## Mg₅Pt₆Al (space group Immm), neutral platinum-on-magnesium antisite defect (site 2 of 3), cell size N_atoms = 24
r²SCAN results
mean outward shift of the defect site's first shell of neighbours: 0.000 Å
largest shift of a host atom: 0.093 Å

## Ag2VAsO6 (space group P-1), Cd substituting for Ag (3-fold site), 1 in 8
HSE results
calculated widest gap near the Fermi level: 1.206 eV
calculated gap between filled and empty levels: 0.925 eV
net spin moment of the cell: 1 μB
largest spin moment on one atom: 0.717 μB

## CsTl2NbTe4 (space group I-42m), (001) surface, 4.5 Å film
HSE results
surface energy: 0.08 J/m2

## Cd₂Sn₃ZnO₆ (space group Cm), neutral cadmium vacancy defect (4-fold site), cell size N_atoms = 24
HSE06+D3(BJ) results
calculated widest gap near the Fermi level: 0.903 eV
calculated gap between filled and empty levels: 0.903 eV

## Ca₃Pt₂Rh₂Ge₄ (space group Immm), neutral platinum-on-rhodium antisite defect, 33-atom simulation cell, with respect to the elemental phases
r²SCAN results
formation energy: 0.00 eV

## fluorite calcium fluoride
r²SCAN results
formation energy: -4.25 eV/atom
measured: formation enthalpy = -1228 kJ/mol, or -4.2425 eV/atom (298 K)

## Ac₂SiBr₂, neutral actinium vacancy defect in a sheet, 35-atom simulation cell, with respect to the elemental phases
PET-OMat-S (machine-learned potential) results
formation energy: 4.88 eV

## chromium (space group Im3̄m), substitutional antimony atom, 1-in-32 replacement
r²SCAN+rVV10 results
substitution energy: 1.13 eV

## FePtPdNi (space group I-4m2)
PET-OMat-S (machine-learned potential) results
formation energy: -0.15 eV/atom

## ordered AlP₀.₁₂₅As₀.₃₇₅Sb₀.₅ (space group Pm), tin dopant on an aluminum site (site 7 of 8), 1-in-16 replacement
optB86b-vdW results
remark: doubtful: it includes the strain energy of another functional's geometry
substitution energy: 1.25 eV

## CaLa₂Zn (space group P4mm), neutral zinc vacancy defect, cell size N_atoms = 32
r²SCAN results
mean outward shift of the defect site's first shell of neighbours: -0.032 Å
largest shift of a host atom: 0.301 Å

## ScTi2Fe3 (space group P4/mmm), Ta substituting for Ti, 1 in 8
PET-OMAD-S (machine-learned potential) results
substitution energy: 0.05 eV

## CoNi₃ (space group P6̄m2), (112̄0)-oriented surface, 3.7 Å thick film
HSEsol results
remark: doubtful: it includes the strain energy of another functional's geometry
surface energy: 2.00 J/m2

## Zr₂NiCu (space group P2₁/m), (010)-oriented surface, 8.3 Å thick film
GGA-PBEsol results
surface energy: 2.03 J/m2

## Ni3AuSb8 (space group R-3), (0001) surface, 7.3 Å film
BEEF-vdW results
density of states within about 0.2 eV of the Fermi level: 0.825 states/eV per atom

## ordered Zn₀.₅Cd₀.₅S₀.₂₅Se₀.₅Te₀.₂₅ (space group Amm2)
vdW-DF-C09 results
electron effective mass: 0.09 m_e